According to r2SCAN+rVV10, AgAlSe2 (P-4m2) has a distance to the next valence band of 0.00 eV. At the r2SCAN level, monoclinic KNdW2O8 (C2/m) shows a distance to the next valence band of 0.04 eV. According to r2SCAN+rVV10, monoclinic RbYCl4 (C2/c) has a distance to the next valence band of 0.07 eV. According to r2SCAN, orthorhombic LuAgSe2 (P2_12_12_1) has a distance to the next valence band of 0.26 eV.